First-principles data

Within DFT-LDA, cinnabar-type HgSe in P3221 (+1.5% biaxial strain in the (11-20) plane) is found to have an E_strained − E_unstrained of 2.570 meV per atom and a mean in-plane stress (negative in compression) of 1.108 GPa.

Ga5PBi3Sb in R3m was studied in r²SCAN, where its lowest q = 0 optical phonon frequency ν_opt (minus sign if imaginary) equals 27.00 cm-1.

Within DSH, Ga2Al4PNAs4 in Cm is found to have a calculated direct band gap of 1.151 eV.

Li3NbO4 in I4/mmm (-0.75% equibiaxial strain in (110)) was studied in GGA-PBEsol (remark: doubtful), where its mean clamped-ion dielectric constant equals 4.943 and its polarization-averaged long-wavelength refractive index equals 2.223.

Zr3N2 in R-3m was studied in SCAN+rVV10 (remark: doubtful: the average over energy may be far from the value at the Fermi level itself, and can even change the other way), where its electronic DOS in a window of about ±0.2 eV centered on the Fermi energy equals 0.439 states/eV per atom.

Within r²SCAN, CuAgHgSiTe4 in I-4 is found to have a B_0 of 49 GPa.

Within GGA-PBEsol, Nb2Mo3 in C2/m (remark: without LO-TO splitting) is found to have a highest-frequency Γ mode without LO–TO splitting of 252 cm-1.

BaTiF6 in R-3m (uniaxial [11-20] strain of +1.2%) was studied in GW (G₀W₀@r²SCAN), where its calculated direct band gap equals 8.674 eV.

Ga6P5As in Pmm2 was studied in r²SCAN, where its cell length a equals 3.880 Å, its lattice parameter b equals 11.65 Å, its cell length c equals 5.482 Å, its density equals 4.345 g cm⁻³ and its avg. NN distance r_NN equals 2.367 Å.

Within DFT-LDA, Ti4IrAg in P4/mmm is found to have an electronic DOS in a window of about ±0.2 eV centered on the Fermi energy of 0.554 states/eV per atom.

ordered In0.8Al0.2As in I-4 was studied in MACE-MPA-0 (machine-learned potential), where its volume equals 28.3 Å^3/atom.

Within rVV10, RaGa2H6 in R3m (remark: without LO-TO splitting) is found to have a highest-frequency Γ mode without LO–TO splitting of 1744 cm-1.

Within MS2, SrTa2O6 in P4/mmm is found to have a calculated E_g of 2.31 eV. In the lab, SrTa2O6 (phase not stated) shows a band gap of 4.4 eV (powder).

AlAs in P42/mnm (-3.6% uniaxial strain along [110]) was studied in r²SCAN, where its mean lateral strain ε_lat equals 1.048 %.

AlNbO4 in P2/c (-2% biaxial strain in the (100) plane) was studied in evGW0@r²SCAN, where its calculated direct band gap equals 5.396 eV.

Within r²SCAN, VAu7 in Fm-3m (on the lattice of VRh7) is found to have an avg. NN distance r_NN of 2.678 Å and an avg. NN distance at the Au site (12 neighbors) of 2.678 Å.

Within MACE-MPA-0 (machine-learned potential), ordered Zr0.5Ti0.5Se2 in P2/m (remark: doubtful: it includes the strain energy of another functional's geometry) is found to have a formation enthalpy of -1.20 eV atom⁻¹.

Within MACE-MPA-0 (machine-learned potential), WSiO4 in I41md is found to have a lowest q = 0 optical phonon frequency ν_opt (minus sign if imaginary) of 81.64 cm-1.

Within HSE, NbWAl in Fmm2 is found to have a formation enthalpy of -0.15 eV atom⁻¹.

Within GGA-PBEsol, ordered InPSTe2.5Se0.5 in P1 (uniaxial [010] strain of -0.5%) is found to have a volume of 30.3 Å^3/atom.

BaAlSiF in P4/nmm was studied in HSE, where its lowest q = 0 optical phonon frequency ν_opt (minus sign if imaginary) equals 77.15 cm-1.

Within r²SCAN, In3AlN3P in P3m1 is found to have a cell length a of 3.619 Å, a cell length c of 11.71 Å, a density of 5.555 g cm⁻³ and an avg. NN distance r_NN of 2.112 Å.

ordered Ba0.5Sr0.5GaSn in P4mm was studied in DFT-LDA, where its volume equals 28.5 Å^3/atom.

Within HSE, Pb3Ta2O8 in R-3m (keeping the Ba3Ta2O8 lattice) is found to have a lowest q = 0 optical phonon frequency ν_opt (minus sign if imaginary) of -51.11 cm-1.

Within optPBE-vdW, Nb5W in C2/m is found to have a volume of 17.8 Å^3/atom.

SrLaIr4 in F-43m was studied in GGA-PBEsol, where its volume equals 18.6 Å^3/atom.

Within GGA-PBEsol, BeMg2Zn2Te5 in R3m is found to have a volume of 28.7 Å^3/atom.

Within DFT-LDA, In2SnPb in I-4m2 (uniaxial [010] strain of -2%) (remark: doubtful) is found to have a mean carrier speed at the Fermi energy of 10.13 10⁵ m/s.

NbZrTa2Si2 in Fmm2 was studied in r²SCAN, where its λ_ep equals 0.441 and its electronic mean free path ℓ at 300 K equals 4.402 nm.

AuAlSe2 in C2/c was studied in GGA-PBEsol, where its B_0 equals 65 GPa.

Within HSE, CuIn2SnBi in P3m1 is found to have a lowest q = 0 optical phonon frequency ν_opt (minus sign if imaginary) of 44.08 cm-1.

Within HSE, Cs2GeCl5I in I4mm (+1.5% equibiaxial strain in (110)) is found to have a calculated direct band gap of 2.212 eV.